Computed values

formula & method & remark & result \\
\hline
cubic SrF₂(110) with an orthorhombic BaMgF₄(010) overlayer & r²SCAN+rVV10 & - & work of separation W_sep 1.14 J/m2; minimum interfacial distance 2.43 Å; interface dipole potential step ΔV 1.34 eV \\
Fm-3m Pt(100) on Fm-3m LiF(100) & r²SCAN+rVV10 & this method failed a lab check: work of separation & work of separation W_sep 0.566 J/m2 \\